DFT results

At the HSE06+D3 level, N2O in Pnma (at 8 GPa) (remark: doubtful) shows a hole mass (harmonic mean over directions) of 2.667 m_e.
At the DFT-PBEsol level, Ag2Cu3CoSn2 in Pm, monoclinic shows a formation energy of 0.1 eV per atom.
At the PET-OMat-S (machine-learned potential) level, CsScMnI6 in P312, trigonal shows a shear modulus (Hill average) of 4.46 GPa, a Young's modulus (Hill average) of 11.67 GPa, an elastic constant C11 of 21.05 GPa, an elastic constant C12 of 8.55 GPa, an elastic constant C13 of 6.81 GPa and an elastic constant C33 of 10.63 GPa.
At the SevenNet-l3i5 (machine-learned potential) level, Cu3Si2GeP6 in C2, monoclinic shows a lowest optical phonon at the zone centre (negative if imaginary) of 68.82 cm⁻¹.